Within ωB97M-V//r2SCAN+rVV10, the reaction O-H* + WF6 → O-WF5* + HF (first ligand exchange) on α-quartz SiO2(10-10) terminated by vicinal silanols at 7.6 per nm² (1.31 nm² cell) (remark: r2SCAN+rVV10 missed its lab check on barriers) is found to have an E_a (relative to the adsorbed state) of 0.63 eV, a transition state energy with respect to the isolated reactants of 0.28 eV, a reverse reaction barrier relative to the adsorbed product state of 0.13 eV and a max(E_j − E_i) over all states i and later states j of the reaction path, including the desorbed state of 0.63 eV. Within RPBE//r2SCAN+rVV10, the etch step (*Ge)(*GeH)2Ge• + CF4(g) → (*Ge)(*GeH)2GeF + CF3(g) (the dangling bond taking F from CF4) on slab of Ge(110) whose top-layer atoms are each capped with one H (1.36 nm² cell) (remark: r2SCAN+rVV10 missed its lab check on barriers; semilocal DFT tends to lower or remove radicals' barriers) is found to have a forward barrier from the adsorbed state of 1.39 eV, a barrier height relative to the separated reactants of 1.43 eV, an activation energy of the reverse reaction starting from the adsorbed products of 0.67 eV and a max(E_later − E_earlier) over all pairs of states on the reaction pathway, desorption included of 1.43 eV.